DFT results

RPBE//r²SCAN+rVV10 run on TiN(111), with a full layer of O in the places of the next N, after adsorbing 6.5 F per nm², reaction HF(g) → F(surface) + 1/2 H2(g), 0.93 nm² cell (remark: not checked against measurements; a rebuilt layer, which a real surface needn't reach) finished: average reaction energy from zero to this coverage = -0.75 eV
rev-vdW-DF2 run on CH3CH2CH3 adsorbed on the Si-terminated HfSi(210) surface (b < c < a) (remark: this method missed its lab check on binding energies) finished: ΔG of adsorption at 200 °C and a pressure of 10 Pa, harmonic adsorbate model = 0.63 eV, ΔG of adsorption at 300 °C and a pressure of 10 Pa, harmonic adsorbate model = 0.85 eV, ΔG of adsorption at 400 °C and a pressure of 10 Pa, harmonic adsorbate model = 1.07 eV
HSE06 + Boltzmann transport with a constant mean free path run on rhombohedral AgMo6S8 (space group R-3, #148), r2SCAN structure (remark: the same calculation in r2SCAN missed its lab check) finished: 1/(e·abs(mean R_H)) at 295 K = 1.66 ×10²² cm⁻³, carrier Hall mobility normalised to a mean free path of 1 nm at 295 K = 1.02 cm²/Vs
r²SCAN ΔSCF on r²SCAN+rVV10 geometries run on Ru(0001) (clean surface), surface Ru atom (bonded to 9 Ru, and to N and Ti of the adsorbate; 0.1 Å above the adsorbate-free surface's top heavy atom; one of 2 alike) beside the adsorbed product of the step Ti(NMe2)3* → Ti(NMe2)2* + NMe2* (earlier: Ti(NMe2)4 dissociates at its bond to NMe2), coverage 0.99 per nm² (remark: its lab check passed, but had no case like this; the product may have lower forms) finished: Ru 3d5/2 binding energy (referenced to the Fermi level, calibrated to one measured line) = 279.80 eV, ΔBE(Ru 3d5/2) vs. the substrate peak = -0.19 eV, Ru 3d5/2 XPS shift due to initial-state effects, measured from the substrate's own peak = -0.14 eV, final-state term of ΔE_B(Ru 3d5/2) relative to the substrate peak = -0.05 eV
DFT (PBEsol) run on polar orthorhombic (Pca21) HfO2 with Zr on 25% of the cation sites, with the dopants filling adjacent cation planes in turn, normal to the polar phase's c axis, stress-free, Hf24Zr8O64 cell finished: a-axis length = 5.235 Å, lattice parameter b = 5.026 Å, lattice constant c = 5.049 Å
rev-vdW-DF2 run on Ge_P in free-standing monolayer phosphorene (remark: such values missed their lab check) finished: acceptor level (0/-) above E_v = 0.52 eV, acceptor level (0/-) below E_c = 0.26 eV, vacuum-aligned ε(0/-1) = -4.63 eV
r²SCAN+rVV10//rev-vdW-DF2 run on reaction Mo((CH3)3CN)2(N(CH3)2)2* → Mo((CH3)3CN)2(CH3NCH2)(N(CH3)2)* + H* on Mo(111) (remark: this method puts whole depositions too far uphill) finished: reaction energy E_rxn, non-interacting separate adsorbates = -0.90 eV
r²SCAN+rVV10//rev-vdW-DF2 run on an adlayer of acac on Si-terminated PtSi(011) (axes b < a < c), 1.58 nm² cell, acac: acetylacetonate (remark: not checked against measurements) finished: ΔE_f per adsorbate at θ = 1.3 nm⁻² (ref. CH4(g), H2O(g), H2(g)) = 3.73 eV, ΔE_f per adsorbate at θ = 1.9 nm⁻² (ref. CH4(g), H2O(g), H2(g)) = 3.73 eV
RPBE//rev-vdW-DF2 run on CH3C(CH2)NCCH3 adsorbed on the Al-terminated θ-CuAl2(001) surface (remark: the same calculation in rev-vdW-DF2 missed its lab check) finished: energy of formation from CH4(g), NH3(g) and H2(g) = 5.76 eV
DFT (PBEsol) run on tin substituted for cobalt at the Σ11 (113)[1-10] symmetrical tilt grain boundary in fluorite-structured CoSi2, one solute atom per 0.94 nm² (remark: not checked against measurements; the fracture surfaces are metastable) finished: Rice-Wang change in cleavage work per impurity atom (negative when embrittling), impurity at its minimum-energy site on either cleaved surface = -3.34 eV
DFT (r2SCAN) run on wurtzite GaN (space group P63mc), Si on Ga's site next to interstitial H, charge 0 finished: Bader charge of one N atom 1.8 Å from the defect center = -1.80 e, average Bader charge of 2 N atoms 1.9 Å from the defect center = -1.82 e, average Bader charge of 2 Ga atoms 2.3 Å from the defect center = 1.63 e, Bader charge of one N atom 2.7 Å from the defect center = -1.77 e, average Bader charge of 2 Ga atoms 2.7 Å from the defect center = 1.61 e, average Bader charge of 3 N atoms 2.9 Å from the defect center = -1.60 e
rev-vdW-DF2 run on Pt(MeCp)(CH3)2 adsorbed on Pt(111) finished: d_min(Pt_ads-Pt_surf) = 2.62 Å, shortest C-Pt distance (adsorbate C, surface Pt) = 2.10 Å, longest Pt-C bond length in the adsorbate = 2.08 Å, max. C-C bond length (adsorbate) = 1.52 Å
DFT (r2SCAN) run on hexagonal zirconium (space group P63/mmc, #194), silicon interstitial (Si_i) (remark: not checked against measurements) finished: solution energy of Si relative to bulk Si = 0.22 eV
RPBE on r²SCAN geometries run on Pd (space group Fm-3m), slip by 1/2[1-10] on (111) (remark: not checked against measurements) finished: γ_us (normal relaxation only) = 431 mJ/m²
DFT (PBEsol) run on Ir (space group Fm-3m), A step (close-packed, with a square microfacet) on the (111) surface, unreconstructed, one layer high, from the vicinal (335) surface with terraces 8.6 Å wide (remark: such dipoles came out smaller than the few measured ones) finished: electric dipole moment of one repeat length of step (positive for work function change ΔΦ < 0) = 0.136 D
LAK on r²SCAN geometries run on amorphous In-Ga-Zn oxide (In:Ga:Zn = 2:2:1), O atom (bonded to 1 In, 1 Ga and 1 Zn; 3.50 Å from the defect) at interstitial H (charge +1; as a hydroxyl; nearest metals In at 2.3 Å, In at 2.6 Å, In at 2.7 Å, In at 2.7 Å and Ga at 3.0 Å) (remark: such values missed their lab check; a learned potential made the glass; includes a lasting rearrangement of the glass) finished: ¹⁷O QCC (C_Q) = 5.58 MHz
DFT (r2SCAN) run on Cl occupying the oxygen site in underdense a-InGaZnO4 (ρ = 5.53 g cm⁻³), at an O site originally bonded to Ga at 1.81 Å, Ga at 1.90 Å, In at 2.14 Å, Fermi level at the conduction band minimum, against ½Cl2 and ½O2 (remark: a learned potential made the glass; not checked against measurements; one site in one model) finished: charged-state formation energy (q = +1) = 1.33 eV
transition-state theory on r²SCAN+rVV10 run on amorphous Al2O3 with 7.2 OH per 100 Å² of surface, reaction O-[C3H9Si]* + MoO2Cl2 → O-MoO2Cl* + [C3H9Si]Cl at a full inhibitor layer of chlorotrimethylsilane (bound by SiMe3Cl + H* → SiC3H9* + HCl; 2.7 per nm²), less one molecule per cell,, 1.11 nm² cell, gas at 10 Pa (remark: not checked against measurements; one patch of a glass that a learned potential made; the slab has a lower form; with estimated vibrations) finished: log10 of the net turnover frequency in s⁻¹ at 250 °C, neglecting competing reactions = -4.3, log10 of the net turnover frequency in s⁻¹ at 400 °C, neglecting competing reactions = -3.8, log10 of the net turnover frequency in s⁻¹ at 550 °C, neglecting competing reactions = -3.4
DFT-LDA run on Si-doped t-Hf0.5Zr0.5O2 (P42/nmc, 9.38% Si on cation sites), stress-free, one quasi-random Zr15Hf14Si3O64 cell (remark: the same calculation in r2SCAN+rVV10 missed its lab check; the tetragonal cell is distorted, and is tetragonal only on average; the cell is held, and may deform if free) finished: mean static dielectric constant at fixed strain = 38.3, smallest principal component of the clamped static dielectric tensor = 19.1, intermediate principal static κ at fixed strain = 35.6, highest principal component of the static clamped-strain permittivity = 60.2
LAK on r²SCAN geometries run on a-In2O3, In atom (bonded to 5 O; 2.85 Å from the defect) at interstitial H (charge +1; as a hydroxyl; nearest metals In at 2.6 Å, In at 2.6 Å, In at 2.9 Å, In at 3.0 Å and In at 3.2 Å) (remark: such values missed their lab check, which had only other elements; a learned potential made the glass) finished: ¹¹⁵In NQCC (C_Q) = -245 MHz
B2GP-PLYP-D3(BJ)//ωB97X-D3(BJ) run on the gas-phase dissociation TiCpMe2 → TiCpMe + CH3 (remark: not checked against measurements) finished: ΔE_diss(0 K) = 2.47 eV
harmonic transition-state theory on r²SCAN+rVV10//rev-vdW-DF2 run on dissociation of adsorbed SiFN(CH3)2 into SiN(CH3)2* and F* on Si-terminated C54 TiSi2(111) (remark: the same calculation in rev-vdW-DF2 missed its lab check on barriers) finished: base-10 logarithm of the forward reaction rate constant in s⁻¹ at 200 °C = 4.6, base-10 logarithm of the forward reaction rate constant in s⁻¹ at 300 °C = 6.3, base-10 logarithm of the forward reaction rate constant in s⁻¹ at 400 °C = 7.4, lg(k_rev/s⁻¹) at 300 °C, site-normalised, unit coverages = 9.4
harmonic transition-state theory on r²SCAN+rVV10//rev-vdW-DF2 run on reaction CH3N(a) → CH3(a) + N(a) on IrSi(011), Si termination, b < a < c axis convention (remark: the same calculation in rev-vdW-DF2 missed its lab check on barriers) finished: base-10 logarithm of the forward reaction rate constant in s⁻¹ at 200 °C = -9.7, base-10 logarithm of the forward reaction rate constant in s⁻¹ at 300 °C = -5.7, base-10 logarithm of the forward reaction rate constant in s⁻¹ at 400 °C = -2.9, lg(k_rev/s⁻¹) at 300 °C, site-normalised, unit coverages = -6.0
PBE0-D3(BJ)/SMD//B3LYP-D4 run on HF attack on a Ga(OH)F(H2O)-OGa(OH)2(H2O) cluster representing Ga2O3 with Ga–O bond rupture in aqueous medium, 3 further explicit waters, etchant at 1 mol/L, a path on which the metal first binds the new group (remark: this method missed its lab check; includes the metal's uptake of water; the metal may hold too few waters; forms with a further bridge, which can be much lower, were left out) finished: Gibbs free energy of the reactant complex relative to the separated reactants at 25 °C = -8.2 kJ/mol, G_rel of the 1st TS (Ga–F formation with 2-fold H transfer, 25 °C, separated reactants as reference) = 13.5 kJ/mol, Gibbs free energy of the intermediate (bond intact, new non-water ligand on the metal) relative to the separated reactants at 25 °C = -28.4 kJ/mol, G_rel(TS2) at 25 °C (Ga–O bond rupture, isolated reactants = 0) = 4.8 kJ/mol, product-complex free energy at 25 °C, referenced to the free reactants = -21.7 kJ/mol
DFT (PBEsol) run on titanium-doped HfO2 in the polar Pca2_1 phase, Ti on 6.25% of cation sites, clamped to the polar phase's (111) plane at -1% biaxial strain, in its own lowest orientation, one quasi-random Hf30Ti2O64 cell (remark: not checked against measurements) finished: calculated E_gap (counting any defect levels) = 3.03 eV
r²SCAN+rVV10 run on chlorine-passivated silicon (001) 2×1 surface at +3.0% strain parallel to the surface, reaction Sn (second layer) + Si (top layer) → Sn (top layer) + Si (second layer) (direct exchange between the top two layers; the two bonded atoms swap places directly, with no adatom or vacancy to help), 2.51 nm² cell (remark: not checked against measurements) finished: E_rxn = 0.10 eV
optB88-vdW//rev-vdW-DF2 run on CH2 adsorbed on N-terminated ε-TaN(10-11) (remark: the same calculation in rev-vdW-DF2 missed its lab check) finished: formation energy relative to CH4(g) and H2(g) = 0.00 eV
transition-state theory on optB88-vdW//r²SCAN+rVV10 run on bare Cu(111) slab, reaction [CH3O3S]* + Ru(tmm)(CO)3 → [CH3O3S]Ru(tmm)(CO)2* + CO (Ru(tmm)(CO)3 = tricarbonyl(trimethylenemethane)ruthenium) at a full inhibitor layer of methanesulfonic acid (bound by MeSO3H → CH3SO3* + ½ H2; 5.4 per nm²), 1.48 nm² cell, gas at 10 Pa (remark: not checked against measurements; an unconfirmed saddle; the reference layer relaxed to a lower form; with estimated vibrations) finished: k_B T² d ln k/dT for the reaction from the adsorbed state at 250 °C = 1.76 eV, log10(k/s⁻¹) from the adsorbed state at 250 °C = -3.9, log10 of the reverse rate constant in s⁻¹ at 250 °C = 7.3, log10 of the reaction probability at 250 °C = -16.8
HSE06 on r²SCAN+rVV10 geometries run on brookite TiO2 with 1 Al for Ti and 1 F for O in 16 formula units, lowest arrangement found, stress-free (remark: the same calculation in r2SCAN+rVV10 missed its lab check; these methods wrongly put other TiO2 phases below rutile; the brookite cell's phonons weren't tested) finished: ΔE_tot w.r.t. the rutile-type phase = -34.8 meV per formula unit
scalar-relativistic r²SCAN run on free pair of neutral boron and fluorine atoms, lowest electronic state found, classical scattering by the repulsive part of the potential, F striking B at rest, by laboratory energy (remark: not checked against measurements) finished: −(1/N)(dE/dx)_n at E = 276 eV = 146 eV Å², −(1/N)(dE/dx)_n at E = 827 eV = 236 eV Å², −(1/N)(dE/dx)_n at E = 2757 eV = 278 eV Å², −(1/N)(dE/dx)_n at E = 8272 eV = 271 eV Å²
LC-ωPBE-D3(BJ)/SMD//B3LYP-D4 run on OH⁻-induced splitting of Zr(OH)3-OZr(OH)3 (ZrO2 model cluster) at its Zr–O bond under aqueous conditions, 3 further explicit waters, etchant at 1 mol/L, hydrolysis (remark: this method missed its lab check; includes the metal's uptake of water; the metal may hold too few waters; forms with a further bridge, which can be much lower, were left out) finished: Gibbs free energy of the reactant complex relative to the separated reactants at 25 °C = -86.8 kJ/mol, transition-state Gibbs energy with respect to the separated reactants (Zr–O scission, 25 °C) = -37.1 kJ/mol, product-complex free energy at 25 °C, referenced to the free reactants = -66.7 kJ/mol
r²SCAN+rVV10 run on single W adatom on the Ta(110) surface alloy with 25 at.% Al in the outermost layer (remark: the added element's arrangement is assumed) finished: energy change on exchange with a surface atom = -1.413 eV